{"formula": "amorphous SiO2 with 4.1 Si-CH3 per nm²", "case": "bis(cyclopentadienyl)ruthenium adsorbed, 1.45 nm² cell", "xc": "transition-state theory on optB88-vdW//r2SCAN+rVV10", "remark": "not checked against measurements; one patch of a glass that a learned potential made; the slab may have a lower form", "Arrhenius activation energy of molecular desorption (250 °C) [eV]": 0.56, "log10 of the rate constant of molecular desorption in s⁻¹ (150 °C)": 9.5, "log10 of the rate constant of molecular desorption in s⁻¹ (250 °C)": 10.8, "log10 of the rate constant of molecular desorption in s⁻¹ (350 °C)": 11.7, "log10 of the rate constant of molecular desorption in s⁻¹ (450 °C)": 12.3}
{"formula": "clean (100)-oriented TiN surface", "case": "MoCl5 adsorbed on a full inhibitor layer of 2,2,6,6-tetramethyl-3,5-heptanedione (enol) (bound by Hthd → C11H19O2* + ½ H2; 1.7 per nm²), surface cell area 1.78 nm²", "xc": "transition-state theory on rev-vdW-DF2//r2SCAN+rVV10", "remark": "not checked against measurements; with estimated vibrations", "Arrhenius activation energy of molecular desorption (400 °C) [eV]": 4.58, "log10 of the rate constant of molecular desorption in s⁻¹ (250 °C)": -24.8, "log10 of the rate constant of molecular desorption in s⁻¹ (400 °C)": -15.0, "log10 of the rate constant of molecular desorption in s⁻¹ (550 °C)": -8.8}
{"formula": "amorphous HfO2 with 6.7 OH per nm²", "case": "tetrakis(ethylmethylamido)hafnium adsorbed on a full inhibitor layer of ethanol (bound by EtOH + OH* → C2H5O* + H2O; 5.9 per nm²), less one molecule per cell,, 1.19 nm² cell", "xc": "transition-state theory on r2SCAN+rVV10", "remark": "not checked against measurements; crowded by its periodic images; one patch of a glass that a learned potential made; with estimated vibrations", "Arrhenius activation energy of molecular desorption (250 °C) [eV]": 0.87, "log10 of the prefactor of molecular desorption in s⁻¹ (250 °C)": 20.4, "log10 of the rate constant of molecular desorption in s⁻¹ (150 °C)": 10.1, "log10 of the rate constant of molecular desorption in s⁻¹ (250 °C)": 12.1}
{"formula": "bare Ru(0001) surface", "case": "(1,3-cyclohexadiene)(methylcyclopentadienyl)iridium adsorbed, surface cell area 1.01 nm²", "xc": "transition-state theory on r2SCAN+rVV10", "remark": "crowded by its periodic images; the adsorbed molecule has a nearly broken bond", "Arrhenius activation energy of molecular desorption (250 °C) [eV]": 3.84, "log10 of the prefactor of molecular desorption in s⁻¹ (250 °C)": 19.6, "log10 of the rate constant of molecular desorption in s⁻¹ (150 °C)": -26.2, "log10 of the rate constant of molecular desorption in s⁻¹ (250 °C)": -17.4, "log10 of the rate constant of molecular desorption in s⁻¹ (350 °C)": -11.5, "log10 of the rate constant of molecular desorption in s⁻¹ (450 °C)": -7.3}
{"formula": "bare W(110) surface", "case": "HfCl4 adsorbed on a full inhibitor layer of pinacolborane (bound by HBpin → BC6H12O2* + ½ H2; 2.7 per nm²), less one molecule per cell,, surface cell area 1.48 nm²", "xc": "transition-state theory on r2SCAN+rVV10", "remark": "not checked against measurements; the inhibitors move aside, over an unknown barrier; with estimated vibrations", "Arrhenius activation energy of molecular desorption (250 °C) [eV]": 3.00, "log10 of the prefactor of molecular desorption in s⁻¹ (250 °C)": 18.3, "log10 of the rate constant of molecular desorption in s⁻¹ (150 °C)": -17.4, "log10 of the rate constant of molecular desorption in s⁻¹ (250 °C)": -10.6, "log10 of the rate constant of molecular desorption in s⁻¹ (350 °C)": -5.9}